compound, space group, system, theory, remark, top zone-centre optical mode [cm-1]
WC-type VN, P-6m2, "+3% uniaxial strain along [1-100], other dimensions held", SevenNet-l3i5 (machine-learned potential), without LO-TO splitting, 433
Pb₂BiNbO₆, Amm2, -, SevenNet-0+D3(BJ) (machine-learned potential), without LO-TO splitting, 758